When CoSe in P63/mmc (-3.6% uniaxial strain along [0001]) is calculated with PBEsol, the unit cell dimension a is 3.589 Å, the lattice parameter c is 4.919 Å, the mass density is 8.344 g/cm^3, the average distance from each atom to its closest neighbor is 2.410 Å, the shortest bond length from Co to its first coordination sphere is 2.410 Å and the longest Co–X distance (X = first-shell neighbor) is 2.460 Å. Experiment gives unstrained CoSe (NiAs type, P63/mmc) a = 3.629, c = 5.301 Å. Experiment gives unstrained CoSe (hexagonal, P63/mmc) a density of 7.65 g/cm³ (298 K).

When K$_5$LiSe$_3$ in No. 189 (at 2 GPa) is calculated with LDA, the calculated smallest valence-to-conduction band gap at the same k-point is 1.277 eV.

We ran PBEsol on SrCaZr$_2$O$_6$ in No. 123 and found that its heat of formation is -3.30 eV atom⁻¹.

When GeSnS$_2$Se$_2$ in No. 156 is calculated with r²SCAN+D3(BJ), the calculated smallest valence-to-conduction band gap at the same k-point is 0.952 eV.

When SiC$_7$ in No. 215 is calculated with LDA, the ν$_H$ is 0.122, the empirical Vickers hardness estimate is 55.24 GPa, the polycrystalline P-wave velocity is 15.59 km s⁻¹, the isotropic aggregate V$_S$ is 10.23 km s⁻¹ and the elastic Debye temperature θ$_D$ is 1773 K.

We ran PBE on BaSrZrTiO$_6$ in No. 47 and found that its m$_e$* is 0.58 m₀.

When LiCuIn$_2$Se$_4$ in No. 82 (-0.5% biaxial strain in the (001) plane) is calculated with PBEsol, the m$_e$* is 0.07 m₀.

When copper iron selenide in No. 111 is calculated with r²SCAN (remark: not the ground state; doubtful: it includes the strain energy of another functional's geometry), the energy difference ΔE with respect to the R$\bar{3}$m phase is -82.27 meV atom⁻¹.

We ran PBE on NaLaBiI in P4/mmm (remark: without LO-TO splitting) and found that its top zone-centre optical mode is 113 cm⁻¹.

When a 2D sheet of CdSn$_3$O$_4$ (+1% uniaxial strain in its plane, at right angles to a shortest lattice vector) is calculated with HSE06@PBE (remark: doubtful), the IP is 5.11 eV.

We ran LDA on platinum disulfide in No. 164 (-0.8% biaxial strain in the (0001) plane) and found that its E(ε) − E(0) is 1.804 meV atom⁻¹ and its mean in-plane stress σ$_∥$ (positive = tensile) is -2.166 GPa.

We ran MACE-MPA-0 (machine-learned potential) on SnGeSb$_4$Te$_8$ in No. 12 (remark: without LO-TO splitting) and found that its top zone-centre optical mode is 141 cm⁻¹.

When lead telluride in No. 63 is calculated with r²SCAN+rVV10, the mass density is 8.230 g/cm^3, the average distance from each atom to its closest neighbor is 3.008 Å, the unit cell dimension a is 4.528 Å, the cell length b is 12.69 Å, the lattice parameter c is 4.703 Å and the mean distance d$_{avg}$ of the 5 nearest atoms from the Te site is 3.213 Å. Experiment gives PbTe (cubic, Fm-3m) a density of 8242 kg/m³ (300 K).

We ran vdW-DF2 on pyrochlore lutetium titanate (at 2 GPa) (remark: doubtful) and found that its orientationally averaged effective hole mass (harmonic average) is 1.190 m₀.

When ordered W$_{0.8}$Mo$_{0.2}$ in No. 166 (+1% biaxial strain in the (0001) plane) is calculated with PBEsol (remark: without LO-TO splitting), the top zone-centre optical mode is 240 cm⁻¹.

When ordered In$_{0.5}$Al$_{0.5}$N in No. 156 (+1% uniaxial strain along [0001], other dimensions held) is calculated with HSE06@PBE, the calculated electronic band gap is 1.95 eV. In the lab, In0.5Al0.5N (alloy, wurtzite, P63mc) shows an optical gap of 2.56 eV (film, sputtered on sapphire, degenerate n-type 10^20-10^21 cm-3, Burstein-Moss shifted).